Compound, Symmetry, experimental value, Functional, Result
tetragonal La₂BaH₇, #139, -, DFT-r2SCAN, formation energy per atom -0.67 eV atom⁻¹
M'-TaYO₄, -, -, DFT-r2SCAN, high-frequency dielectric constant ε∞ (r2SCAN) 4.30
triclinic Ta₂Pb₅O₈I₄, #1, -, DFT-r2SCAN, formation energy per atom -1.79 eV atom⁻¹
tetragonal Fe₂KF₆, #129, -, r²SCAN+U, atomic volume 14.3 Å³/atom
orthorhombic CuHS, #19, -, DFT-PBE, crystallographic density Dx 3.34 g/cm^3; ΔE vs. competing phases -14 meV per atom; cohesive energy per atom 3.12 eV atom⁻¹
monoclinic GaCsSe₂, #15, -, DFT-PBE, formation energy per atom -1.00 eV atom⁻¹
orthorhombic SnSe, #36, "SnSe (Pnma): formation enthalpy -21.7 kcal/mol (298 K, hot-zone calorimetry)", vdW-DF-cx, formation energy per atom -0.45 eV atom⁻¹
rhombohedral FeTeI₇, #160, -, DFT-PBE, atomic volume 52.8 Å³/atom
rhombohedral GaCo₂MnNb₂, #166, -, DFT-r2SCAN, crystallographic density Dx 8.48 g/cm^3; cohesive energy per atom 4.92 eV atom⁻¹; density of states at the Fermi level 0.84 per eV per atom
rhombohedral ReLi₂I₆, #155, -, r²SCAN+rVV10, crystallographic density Dx 5.35 g/cm^3; ΔE vs. competing phases 62 meV per atom; cohesive energy per atom 2.79 eV atom⁻¹
monoclinic Ni₇O₈, #12, -, r²SCAN+U, formation energy per atom -1.09 eV atom⁻¹
cubic CrNa₂O₄, #227, "CrNa2O4 (Cmcm): density 2.723 g/cm³ (given as specific gravity), cohesive energy 2950.1 kJ/mol, or 4.368 eV per atom (298 K)", DFT-PBE, crystallographic density Dx 2.97 g/cm^3; ΔE vs. competing phases 46 meV per atom; cohesive energy per atom 4.60 eV atom⁻¹